DFT results

[r2SCAN shifted to the HSE06 gap with spin–orbit coupling] BiNSr4Te (Cmcm, #63): n_a(589 nm) = 3.07, refractive index along the b axis at 589 nm = 3.08, refractive index at 589 nm for light polarized along c = 3.02
[r2SCAN shifted to the HSE06 gap] CsCu3Na2P2 (R-3m, #166): RI at 589 nm (polarization ⊥ c) = 4.70, refractive index at 589 nm for light polarized along c = 3.04
[r2SCAN+rVV10 shifted to the HSE06 gap] K3Ag3Bi2 (R-3m): RI at 589 nm (polarization ⊥ c) = 4.22, refractive index at 589 nm for light polarized along c = 6.04
[r2SCAN+rVV10 shifted to the HSE06 gap] K3La2SmTe6 (C2/m, #12): index of refraction at 589 nm for light polarized perpendicular to the ab-plane = 2.57, refractive index along the b axis at 589 nm = 2.85, n_a(589 nm) = 2.85
[r2SCAN+rVV10 shifted to the HSE06 gap] LiPbRbS2 (C2/m, #12): refractive index at 42° from [001] at a wavelength of 589 nm = 2.30, refractive index along the b axis at 589 nm = 2.37, index of refraction at 589 nm along a principal axis tilted 39° from a = 2.39
[r2SCAN+rVV10 shifted to the HSE06 gap] Rb4CuAuP2 (C2/m): refractive index along the b axis at 589 nm = 2.45, index of refraction at 589 nm along a principal axis tilted 25° from a = 2.98, refractive index at 24° from [001] at a wavelength of 589 nm = 3.46
[r2SCAN+U shifted to the HSE06 gap] BaVF6 (C2/m): index of refraction at 589 nm along a principal axis tilted 31° from a = 1.61, refractive index along the b axis at 589 nm = 1.62, refractive index at 44° from [001] at a wavelength of 589 nm = 1.64
[r2SCAN+rVV10 shifted to the HSE06 gap] BaBiCuSe3 (P21/m): index of refraction at 589 nm along a principal axis tilted 29° from a = 3.14, refractive index along the b axis at 589 nm = 3.35, refractive index at 43° from [001] at a wavelength of 589 nm = 3.46
[r2SCAN shifted to the HSE06 gap with spin–orbit coupling] AsBiCs4K2 (P-6m2, #187): RI at 589 nm (polarization ⊥ c) = 1.76, refractive index at 589 nm for light polarized along c = 2.06
[r2SCAN shifted to the HSE06 gap] Np3O12Rb2Zr (R-3m, #166): RI at 589 nm (polarization ⊥ c) = 2.07, refractive index at 589 nm for light polarized along c = 2.05
[r2SCAN+rVV10 shifted to the HSE06 gap] Cl8SrThTl2 (Pmmm, #47): n_a(589 nm) = 1.90, refractive index along the b axis at 589 nm = 1.96, refractive index at 589 nm for light polarized along c = 1.93
[r2SCAN+U shifted to the HSE06 gap] F5NiY (C2/c, #15): refractive index at 589 nm for light polarized along c = 1.48, refractive index along the b axis at 589 nm = 1.48, index of refraction for 589 nm light polarized perpendicular to the bc-plane = 1.51
[r2SCAN shifted to the HSE06 gap] AgAsOSe (P21): refractive index at 589 nm nearly normal to the ab plane = 2.75, refractive index along the b axis at 589 nm = 2.89, index of refraction at 589 nm along a principal axis tilted 10° from a = 3.08
[r2SCAN+rVV10 shifted to the HSE06 gap] K3La3S8Zr (R-3m, #166): RI at 589 nm (polarization ⊥ c) = 2.40, refractive index at 589 nm for light polarized along c = 2.18
[r2SCAN+rVV10 shifted to the HSE06 gap] HfNpS4 (C2/m, #12): index of refraction for 589 nm light polarized perpendicular to the bc-plane = 2.48, refractive index along the b axis at 589 nm = 2.86, refractive index at 589 nm for light polarized along c = 2.96
[r2SCAN+U+rVV10 shifted to the HSE06 gap] Cl6HgInV (C2, #5): refractive index at 23° from [001] at a wavelength of 589 nm = 1.81, index of refraction at 589 nm along a principal axis tilted 23° from a = 1.87, n(589 nm) at 5° from the b axis = 1.89